DFT results

[DFT-r2SCAN] YCd4AsO4 (space group P4/mmm): cell volume per atom = 16.8 Å^3/atom
[rev-vdW-DF2] WHfS₂Te₂ (space group P6̄m2, hexagonal), (0001) plane strained biaxially by +1%: cell volume per atom = 23.7 Å^3/atom